Simulation summary

* Ca₃SrN₂F₂ (010) surface [P2/c, #13]: r²SCAN semilocal ionisation potential IP = E_vac − EV 1.79 eV, electron affinity at the semilocal level -0.48 eV
* copper aluminium ditelluride (010) surface [Pmc2₁, #26]: r2SCAN+rVV10 semilocal ionisation potential IP = E_vac − EV 4.66 eV, electron affinity at the semilocal level 3.43 eV
* KMgAs [P4/nmm], (100) surface, atoms: as cut: r2SCAN+rVV10 semilocal ionisation potential IP = E_vac − EV 4.13 eV, electron affinity at the semilocal level 2.34 eV
* HfSrSiO₅ (100) surface [C2/c, #15], against: GaN: r²SCAN semilocal ionisation potential IP = E_vac − EV 6.61 eV, electron affinity at the semilocal level 1.29 eV
* AlLi₄CsAs₂S (010) surface [Ibam, #72]: r2SCAN+rVV10 semilocal ionisation potential IP = E_vac − EV 1.21 eV, electron affinity at the semilocal level -0.68 eV
* Mo₂Ra₃O₉ (011̄2) surface [R3̄c, #167], against: GaAs: r²SCAN semilocal ionisation potential IP = E_vac − EV 5.93 eV, electron affinity at the semilocal level 2.69 eV
* BaSiTeO6 [P312], (11-22) surface: r2SCAN+rVV10 (remark: about 0.5 eV more on a face of like energy) semilocal ionisation potential IP = E_vac − EV 7.13 eV, electron affinity at the semilocal level 2.93 eV
* SbO(AsO4) [C2/c], (110) surface, atoms: as cut: r2SCAN+rVV10 semilocal ionisation potential IP = E_vac − EV 10.96 eV, electron affinity at the semilocal level 8.03 eV
* WO₅PF (001) surface [P1̄, #2]: r2SCAN+rVV10 semilocal ionisation potential IP = E_vac − EV 9.11 eV, electron affinity at the semilocal level 5.53 eV
* CuNbF8 [C2/m], (001) surface: r2SCAN+rVV10 semilocal ionisation potential IP = E_vac − EV 10.34 eV, electron affinity at the semilocal level 8.37 eV
* BiHf7Si7BO32 [P-42m], (110) surface: r2SCAN+rVV10 semilocal ionisation potential IP = E_vac − EV 8.03 eV, electron affinity at the semilocal level 6.31 eV
* LaAcO₄ (112̄) surface [C2/m, #12]: r2SCAN+rVV10 semilocal ionisation potential IP = E_vac − EV 5.21 eV, electron affinity at the semilocal level 1.45 eV
* ZrCuKSe₃ (010) surface [Cmcm, #63], atoms: as cut, against: TiO2: r2SCAN+rVV10 semilocal ionisation potential IP = E_vac − EV 1.33 eV, electron affinity at the semilocal level 0.84 eV, barrier for electrons from rutile TiO2 without a hybrid 4.51 eV, barrier for holes from rutile TiO2 without a hybrid -6.24 eV, limiting barrier from rutile TiO2 without a hybrid -6.24 eV
* HfPb₂O₆ (100) surface [Pbcn, #60]: r2SCAN+rVV10 (remark: from the mean of two faces 2.9 eV apart) semilocal ionisation potential IP = E_vac − EV 6.93 eV, electron affinity at the semilocal level 5.75 eV
* SnSO₈Se (0001) surface [P3̄, #147]: r2SCAN+rVV10 semilocal ionisation potential IP = E_vac − EV 9.85 eV, electron affinity at the semilocal level 6.58 eV
* WMg₃N₄ (110) surface [Pmc2₁, #26]: r2SCAN+rVV10 semilocal ionisation potential IP = E_vac − EV 4.81 eV, electron affinity at the semilocal level 1.03 eV
* Al₂Li₃H₉ (101̄0) surface [P6₃/m, #176]: r2SCAN+rVV10 semilocal ionisation potential IP = E_vac − EV 5.26 eV, electron affinity at the semilocal level 1.46 eV
* MoWV₂Bi₂O₁₄ (001) surface [P1̄, #2]: r2SCAN+rVV10 semilocal ionisation potential IP = E_vac − EV 9.25 eV, electron affinity at the semilocal level 7.09 eV
* TcNiAsO₇ (0001) surface [P3̄, #147]: r2SCAN+U+rVV10 semilocal ionisation potential IP = E_vac − EV 9.00 eV, electron affinity at the semilocal level 5.75 eV
* CdZn3O4 [Pmn21], (010) surface: r2SCAN+rVV10 semilocal ionisation potential IP = E_vac − EV 5.81 eV, electron affinity at the semilocal level 5.07 eV
* caesium sulphide (112̄0) surface [P6₃/mmc, #194], atoms: as cut: r2SCAN+rVV10 semilocal ionisation potential IP = E_vac − EV 3.89 eV, electron affinity at the semilocal level 1.53 eV
* SnSiO₂F₄ (001) surface [Cmme, #67]: r2SCAN+rVV10 (remark: the crystal distorts in a learned potential) semilocal ionisation potential IP = E_vac − EV 9.94 eV, electron affinity at the semilocal level 5.79 eV
* TiLi₂N₂ (0001) surface [P3̄m1, #164]: r²SCAN semilocal ionisation potential IP = E_vac − EV 2.08 eV, electron affinity at the semilocal level 0.90 eV
* RbNbTeO6 [Imma], (010) surface: r2SCAN+rVV10 semilocal ionisation potential IP = E_vac − EV 6.91 eV, electron affinity at the semilocal level 3.79 eV
* strontium tellurite (100) surface [P2₁/c, #14]: r2SCAN+rVV10 semilocal ionisation potential IP = E_vac − EV 5.69 eV, electron affinity at the semilocal level 1.64 eV
* scandium orthoarsenate (111̄) surface [P2₁/c, #14], atoms: as cut: r2SCAN+rVV10 semilocal ionisation potential IP = E_vac − EV 7.95 eV, electron affinity at the semilocal level 5.24 eV
* Na₈SiS₆O₂₄ (0001) surface [P3̄, #147]: r2SCAN+rVV10 semilocal ionisation potential IP = E_vac − EV 7.05 eV, electron affinity at the semilocal level 0.97 eV
* MgCuF₆ (101) surface [P1̄, #2]: r2SCAN+rVV10 semilocal ionisation potential IP = E_vac − EV 10.07 eV, electron affinity at the semilocal level 9.63 eV
* NaBa₆NbB₆O₁₈ (32̄1̄2) surface [R3̄, #148]: r2SCAN+rVV10 (remark: about 1.8 eV less on a face of like energy) semilocal ionisation potential IP = E_vac − EV 5.85 eV, electron affinity at the semilocal level 2.56 eV
* RaBa₃SrO₉ (001) surface [P4/nmm, #129], atoms: as cut: r²SCAN semilocal ionisation potential IP = E_vac − EV 4.52 eV, electron affinity at the semilocal level 1.76 eV
* CuNdO₂ (011̄2) surface [R3̄m, #166], against: GaAs: r2SCAN+rVV10 (remark: 4f levels left out) semilocal ionisation potential IP = E_vac − EV 4.67 eV, electron affinity at the semilocal level 2.03 eV
* nickel(II) pyrovanadate (0001) surface [P3̄, #147], against: GaN: r2SCAN+rVV10 semilocal ionisation potential IP = E_vac − EV 8.79 eV, electron affinity at the semilocal level 7.63 eV